First-principles data

orthorhombic TaLaN$_2$O in #69 (+1% uniaxial deformation along [010]) was studied in r²SCAN (remark: doubtful), where its orientationally averaged effective hole mass (harmonic average) equals 0.321 m₀. Within MEAM (force field), monoclinic Co$_2$FeMn in #10 (+1% uniaxial deformation along [100]) is found to have a ΔE vs. the undeformed cell of 1.035 meV/atom and a uniaxial stress σ (positive in tension) of 2.872 GPa. fcc indium was studied in r²SCAN, where its electronic density of states near the Fermi level (within about 0.2 eV) equals 0.432 states/eV per atom and its average Fermi velocity equals 15.21 10⁵ m/s. Ti4CrFe2Pt in R3m (on the lattice of Ti4CrFe2Ni) was studied in GGA-PBEsol (remark: doubtful), where its electronic density of states near the Fermi level (within about 0.2 eV) equals 0.339 states/eV per atom. Within rev-vdW-DF2, trigonal ordered SnTiS$_{0.5}$Se$_{3.5}$ in #156 (+1.6% uniaxial deformation along [11$\bar{2}$0]) is found to have a V/N of 23.9 Å^3/atom. monoclinic Y$_2$Tl$_2$S$_3$O in #6 ((001) biaxial strain, ε = -1%) was studied in GGA-PBEsol, where its V/N equals 23.3 Å^3/atom. Within GGA-PBEsol, HfZrNbN3 in P3m1 is found to have an enthalpy of formation of -1.73 eV atom⁻¹. rhombohedral ordered AlP$_{0.5}$As$_{0.5}$ in #160 (+4.5% biaxial (0001) strain at constant perpendicular cell length) was studied in GGA-PBEsol, where its lowest zone-center optical phonon frequency (negative if imaginary) equals 92.65 cm⁻¹ and its average electronic part of the relative permittivity equals 9.379. Within CHGNet 0.3.0 (machine-learned potential), rhombohedral chromium(III) sulfide (Cr$_2$S$_3$) in #148 (uniaxially strained by +2.4% along [0001], zero transverse strain) is found to have a ΔE vs. the undeformed cell of 1.871 meV/atom and a uniaxial stress σ (positive in tension) of 1.392 GPa. Pb4SSeTe2 in Pmm2 (+0.8% biaxial strain in the (010) plane) was studied in GFN1-xTB (tight binding), where its V/N equals 27.7 Å^3/atom. Within revTPSS, cubic MoCo in #221 is found to have a computed energy gap of 0.00 eV. Cu4InGa3O8 in P-3m1 was studied in SevenNet-l3i5 (machine-learned potential), where its isotropic shear modulus μ (Hill approximation) equals 49.10 GPa, its aggregate Young's modulus Y (VRH) equals 132.6 GPa, its elastic stiffness constant C$_{11}$ equals 192.1 GPa, its elastic stiffness constant C$_{12}$ equals 87.09 GPa, its elastic stiffness constant C$_{13}$ equals 108.7 GPa and its elastic stiffness constant C$_{33}$ equals 427.9 GPa.